{"compound": "NbPSe", "space_group": "Immm", "system": "(001) surface, 18.6 Å film", "method": "DFT-PBE", "remark": "doubtful: it includes the strain energy of another functional's geometry", "surface energy per unit area [J/m2]": 0.93}
{"compound": "Zn3SSe2", "space_group": "P63mc", "system": "(10-10) surface, 6.9 Å film", "method": "PET-OMAD-S (machine-learned potential)", "surface energy per unit area [J/m2]": 0.36}
{"compound": "ScInAl2N4", "space_group": "P3m1", "system": "(11-20) surface, 8.3 Å film", "method": "DFT-HSE06", "theoretical E_g [eV]": 2.48}
{"compound": "LiAg2Ga", "space_group": "Fm-3m", "system": "(110) surface, 6.8 Å film", "method": "DFT-PBE", "surface energy per unit area [J/m2]": 0.75}
{"compound": "ordered PtGe0.5Si0.5", "system": "(001) slab, about 7 Å thick (on the ordered crystal's own axes), with V for the outermost Ge", "method": "DFT-PBEsol", "work function Φ [eV]": 4.65}
{"compound": "HfTe5", "space_group": "Cmcm", "system": "two-dimensional structure, 2 layers", "method": "PET-OMAD-S+D3(BJ) (machine-learned potential)", "cleaving energy [J/m2]": 0.63}
{"compound": "wurtzite InN", "space_group": "P63mc", "system": "(11-20) surface, 5.4 Å film", "method": "PET-OMAD-S (machine-learned potential)", "surface energy per unit area [J/m2]": 1.46}
{"compound": "Y2Sc2InN5", "space_group": "R-3m", "method": "AM05", "remark": "doubtful: it includes the strain energy of another functional's geometry", "ΔH_f [eV/atom]": -1.40}